dissociative electron ionisation of an isolated ReOF₃ molecule giving neutral ReF₃, O⁺ and 2 outgoing electrons / PBE0-D3(BJ)//ωB97X-D3(BJ) (remark: not checked against measurements) / 0 K thermochemical limit for the reaction: 19.97 eV
the reaction Ru(EtCp)* + O* → Ru* + cyclo[C(CH2CH3)(O)CHCHCHCH]* on Ru(0001) / optB88-vdW//rev-vdW-DF2 (remark: this method puts whole depositions too far uphill) / reaction energy for separately adsorbed reactants and products: 1.58 eV
bare monoclinic WO3(001), ordered monolayer of the phosphonic acid C4H11O3P (R-PO(OH)2 → RPO3H* + H*, R = butyl, H* on a surface anion), 1.84 molecules per nm², 1 per cell / optB88-vdW on rev-vdW-DF2 geometries (remark: this kind of calculation missed its lab check; such changes were mostly too negative; protons moved, so the layer isn't quite the equation's product) / coating-induced work function change Δφ from the vacuum level shift under flat-band conditions: -1.19 eV
Ga₂O₃ (amorphous), one H2 molecule / PBE0-D3(BJ) on r²SCAN+rVV10 geometries (remark: not checked against measurements; a learned potential made the glass; for the intact gas, which may also react with the glass; in some cells a lower site may be missing) / overall diffusion barrier along the optimal minimum-energy path (MEP) through the glass, referenced to the lowest-energy site (5-cell median): 1.80 eV
gas-phase dissociative electron attachment e⁻ + 1,4-C6H4F2 → C6H3F2 (SMILES Fc1[c]cc(F)cc1) + H⁻, parent molecule: 1,4-difluorobenzene / ωB97M-V//ωB97X-D3(BJ) (remark: not checked against measurements) / 0 K thermochemical limit for the reaction: 4.19 eV
otherwise Cl-covered Si(001)-2×1, band of the antisymmetric As-Cl stretch of Cl bonded to As (one mode per cell) at the reacting site after the step AsCl3(g) → AsCl2* + Cl* (at the two atoms of one dimer (bare Si and bare Si)), 2.4 nm² cell / rev-vdW-DF2 (remark: the product may have lower forms) / mean internuclear distance r of the bonds taking part in the stretch: 2.203 Å
rutile-structured TiO₂, (110) film strained 25% of the way to the lattice of IrO2, space group P42/mnm, the ideal rutile cell's axes a ≤ b / PBEsol on r²SCAN+rVV10 geometries (remark: not checked against measurements; its symmetry isn't settled; one mode may be slightly unstable) / average Born effective charge of Ti along the a axis: 6.41 e / mean Born effective charge Z*_bb of Ti: 6.41 e / mean Born effective charge Z*_cc of Ti: 7.62 e / average Born effective charge of O along the a axis: -3.21 e / mean Born effective charge Z*_bb of O: -3.21 e / mean Born effective charge Z*_cc of O: -3.81 e
dissociative electron ionisation of an isolated SnH₂Br molecule giving neutral SnHBr, H⁺ and 2 outgoing electrons / ωB97M-V//ωB97X-D3(BJ) (remark: not checked against measurements) / 0 K thermochemical limit for the reaction: 15.06 eV
gas-phase fragmentation [WI₆]⁺ (rearranged structure) → [WI₅]⁺ + I / ωB97M-V//ωB97X-D3(BJ) (remark: not checked against measurements; far from the other functionals; a ground state's spin is unsure) / reaction energy for dissociation at 0 K: 1.35 eV
IrAl (Pm3̄m), V_Ir–S complex, S next to 8 Al and 1 Ir / r2SCAN (remark: the real crystal is probably full of vacancies, unlike this ideal one) / S LVM energy (lowest of 3 modes, fixed host): 27 meV / second-lowest of the three local vibrational mode energies of S (host atoms fixed): 27 meV / highest of the three localised-mode energies of sulfur (frozen host): 35 meV
amorphous oxide with a metal composition of In:Ga:Zn = 1:1:4, O atom (bonded to 4 Zn; to 3 Zn without the defect; 3.21 Å from the defect) at interstitial H (charge -1; as a hydroxyl; nearest metals In at 2.5 Å, Zn at 2.7 Å, Zn at 2.7 Å, Zn at 2.7 Å and Zn at 2.7 Å) / r2SCAN (remark: such values missed their lab check; a learned potential made the glass; metals trap two of the electrons, and in HSE06 such forms are almost never as stable as charge +1; includes a lasting rearrangement of the glass) / electric quadrupole coupling constant C_Q of the O-17 nucleus: 2.43 MHz / quadrupole asymmetry parameter η: 0.55
SiBr3I adsorbed on Si-terminated NbSi2(10-12) / rev-vdW-DF2 (remark: this method missed its lab check) / adsorption energy, with more negative values meaning stronger binding: -0.69 eV / formation energy (gas-phase reference states: HBr, SiH₄, HI, H₂): -3.60 eV
bare Co(0001), ordered monolayer of the phosphonic acid C12H27O3P (R-PO(OH)2 → RPO3H* + ½ H2, R = dodecyl), 3.81 molecules per nm², 1 per cell / rev-vdW-DF2 (remark: this kind of calculation missed its lab check; such changes were mostly too negative) / ΔWF upon coating: -1.48 eV
hexafluorobutadiene adsorbed on bare amorphous InGaZnO4, coverage 0.86 per nm², intact / r²SCAN+rVV10 (remark: one small patch, and a learned potential made the glass; a bond of the surface opens) / E_def(surface): 6.08 eV / adsorbate deformation energy: 7.37 eV / interaction term of the adsorption energy, with adsorbate and surface in their deformed geometries: -16.72 eV / nonlocal vdW term of the adsorption energy: -0.58 eV
gaseous CHCl, name: chloromethylene / PBE0-D3(BJ)//ωB97X-D3(BJ) (remark: a ground state's spin is unsure) / singlet-to-triplet electronic energy change: -0.04 eV
ZrO2 (Pca21), N on O's site, on the 4a site with 3 Zr + 1 O neighbours at a mean 2.23 Å / r²SCAN with HSE06 band edges (remark: a further charge may be stable; a charge may not be stable; the carriers may be the host's own; this method missed its lab check) / highest stable charge state: 5 e